formula & symmetry & system & theory & remark & result \\
\hline
Fe3Rh4Zn (0001) & R-3m, rhombohedral & Zn-terminated, with Rh beneath & r2SCAN & - & work function Φ 4.56 eV \\
MgCdTeSe & R3m, rhombohedral & Li incorporated on the Mg sublattice & r2SCAN+rVV10 with HSE06 band edges & - & charge-state transition level (0/-) referenced to the VBM 0.11 eV; charge-state transition level (0/-) under the CBM 1.72 eV \\
chalcopyrite magnesium silicon arsenide & - & Ni incorporated on the Mg sublattice & r2SCAN with HSE06 band edges & - & charge-state transition level (+/0) referenced to the VBM 0.08 eV; charge-state transition level (+/0) under the CBM 1.73 eV; charge-state transition level (0/-) referenced to the VBM 1.06 eV; charge-state transition level (0/-) under the CBM 0.75 eV \\
zirconium disulfide (ZrS2) & R-3m, rhombohedral & (0001) slab, S-terminated, with Zr, S and S beneath & r2SCAN+rVV10 & - & calculated band gap energy at the crystal face 1.13 eV \\
IGZO (InGaZnO4) & P2/m, monoclinic & N incorporated on the O sublattice, chemically ordered alloy & r2SCAN & N_O(+4) may not be converged & metastable charge-state transition level (4+/3+) referenced to the VBM 0.23 eV \\
baddeleyite-type hafnium oxide & - & La incorporated on the Hf sublattice & HSE06 & the host may rearrange around La_Hf(+2) & magnetic moment (q = +2) 3 Bohr magnetons \\
NiCoTe4 & C2/m, monoclinic & - & r2SCAN+rVV10 & - & energy of exfoliation 35.1 meV/Å^2; energy per atom required to isolate a layer from the bulk 148 meV atom⁻¹; exfoliation energy for a more favorable stacking order 35.6 meV/Å^2; monolayer DOS at EF 0.29 per eV per atom; work function W of the 2D sheet 5.03 eV \\
LiTaO2 (10-12) & P63/mmc, hexagonal & O-terminated, with Ta beneath, from the bulk band edges & HSE06 & - & IP 4.66 eV \\
RuSi4P4 & P1, triclinic & S incorporated on the P sublattice, crystallographic site 1a located at 0.16, 0.02, 0.32 & r2SCAN with HSE06 band edges & further charges may be stable & charge-state transition level (+/-) referenced to the VBM 1.93 eV; charge-state transition level (+/-) under the CBM 0.32 eV \\
B2 iron monosilicide (110) & - & FeSi-terminated, with FeSi beneath & r2SCAN & - & surface formation energy 1.86 J m⁻² \\
orpiment (As2S3) & P21/c & Pr on As's site, site 4e at 0.1 0.31 0.23 & r2SCAN+rVV10 with HSE06 band edges & further charges may be stable & number of unpaired non-4f electrons (q = +2) 0.00; number of unpaired non-4f electrons (q = 0) 0.00; number of unpaired non-4f electrons (q = -1) 1 \\
4H-tin disulfide & - & S-on-Sn antisite defect & r2SCAN+rVV10 with HSE06 band edges & further charges may be stable & photoluminescence linewidth at 300 K for recombination of a conduction-band electron with the defect in charge state +1 0.29 eV \\